crystal & system & functional & remark & (+2/+1) charge transition level above the VBM of 4H-SiC [eV] & (+2/+1) level below E$_C$ of 4H-SiC [eV] & Fermi level above the amorphous SiO$_2$ VBM at which charge states +2 and +1 have equal formation energy [eV] & trap level (+2/+1) below E$_C$ of a-SiO$_2$ [eV] \\
\hline
Si in place of C close to the boundary between the SiO$_2$ film and the 4H-SiC(11$\bar{2}$0) substrate & in 4H-SiC, 6.8 Å from interface 1, site coordinated by 4 Si & hybrid DFT (HSE06) & one site in one model; one charge is only metastable; this method missed its lab check & -0.22 & 3.36 & 2.16 & 5.31 \\